| crystal | case | theory | remark | result |
|---|---|---|---|---|
| Cr + Cr system (two neutral atoms in free space) | lowest-energy state found, with respect to the isolated atoms | scalar-relativistic ωB97M-V | not checked against measurements | pair potential V(r) at r = 0.5 Å 1048.7 eV; pair potential V(r) at r = 0.6 Å 527.0 eV; pair potential V(r) at r = 0.7 Å 275.0 eV; pair potential V(r) at r = 0.8 Å 150.2 eV; pair potential V(r) at r = 0.9 Å 84.61 eV; pair potential V(r) at r = 1 Å 47.61 eV |
| isolated neutral P–Sc atom pair | lowest-energy state found, with respect to the isolated atoms | scalar-relativistic LDA | not checked against measurements | pair potential V(r) at r = 1 Å 71.76 eV; pair potential V(r) at r = 1.1 Å 44.13 eV; pair potential V(r) at r = 1.2 Å 27.00 eV; pair potential V(r) at r = 1.3 Å 16.53 eV; pair potential V(r) at r = 1.4 Å 9.843 eV; pair potential V(r) at r = 1.5 Å 5.097 eV |
| isolated neutral Cr–Hg atom pair | lowest-energy state found, with respect to the isolated atoms | scalar-relativistic r2SCAN | not checked against measurements | pair potential V(r) at r = 0.3 Å 10601.7 eV; pair potential V(r) at r = 0.35 Å 7054.9 eV; pair potential V(r) at r = 0.4 Å 4805.3 eV; pair potential V(r) at r = 0.45 Å 3382.9 eV; pair potential V(r) at r = 0.5 Å 2451.2 eV; pair potential V(r) at r = 0.6 Å 1346.6 eV |
| an isolated pair of neutral Cr and Hf atoms | lowest electronic state found, relative to the separate atoms | scalar-relativistic r2SCAN | not checked against measurements | pair potential V(r) at r = 0.7 Å 638.1 eV; pair potential V(r) at r = 0.8 Å 357.3 eV; pair potential V(r) at r = 0.9 Å 204.1 eV |